Relaxed structures from a DFT study of the gas-phase oxidative addition IrH(PF3)3 + CH4 → IrH2(CH3)(PF3)3

They can include metastable forms and fragments. Learned potentials proposed many of the starting structures.

A free molecule (1 C, 9 F, 5 H, 1 Ir and 3 P atoms, singlet), relaxed in ωB97X-D3(BJ):
19
pbc="F F F"
Ir 0.295 0.081 0.369
C 1.72 0.525 -1.202
H 2.08 1.557 -1.109
H 2.589 -0.14 -1.123
H 1.308 0.41 -2.218
F -2.099 0.492 2.579
P -0.782 -0.278 2.265
F -0.017 0.031 3.581
F -1.266 -1.717 2.615
F 1.126 -2.678 -1.119
P -0.107 -1.812 -0.744
F -0.998 -2.929 -0.124
F -0.768 -1.739 -2.153
F -1.565 1.163 -2.115
P -1.067 1.506 -0.679
F -0.503 2.924 -0.968
F -2.429 1.92 -0.048
H 1.536 -0.681 1.08
H 0.947 1.363 1.114
